Calculated properties

PBEsol ΔSCF on r2SCAN geometries gives a Zr atom (bonded to 6 O at 2.08 to 2.25 Å and 1 N at 2.72 Å; 1.9 Å from the defect's centre; 2.7 Å into the amorphous ZrO2 from the electrode's outer plane) at an O vacancy (2.0 Å into the amorphous ZrO2 from the electrode's outer plane) in a stack of amorphous ZrO2 between TiN(001) electrodes with 5.2 more O per nm² (remark: atoms' shifts narrowly missed their lab check; one small model of the interface; includes a wider rearrangement of the stack; atoms move off their sites; the defect has rebonded away from its first site; a final state screened by an electron from the metal, up to 1 eV under the poorly screened one; the oxide's binding energies are probably too high) a difference of the Zr 3d binding energy from that of gaseous ZrF4 (the solid's counted from the Fermi level, and the gas's from the vacuum level) of -8.94 eV.